{"compound": "Ba3Te2O9", "space_group": "P63/mmc, no. 194", "method": "TASK", "computed excess of the least direct gap over the band gap in TASK [eV]": 0.00}
{"compound": "spinel Y2CdS4", "method": "TASK", "computed excess of the least direct gap over the band gap in TASK [eV]": 0.00}
{"compound": "Ag2SiO3", "space_group": "Cmc21", "method": "TASK", "computed excess of the least direct gap over the band gap in TASK [eV]": 0.18}
{"compound": "CuZn2InS4 (copper zinc indium sulfide)", "space_group": "Pmn21, no. 31", "method": "TASK", "computed excess of the least direct gap over the band gap in TASK [eV]": 0.00}